DFT results

WC run on tetragonal Zr2Sc (space group I4/mmm) finished: density of states within about 0.2 eV of the Fermi energy = 1.639 states/eV per atom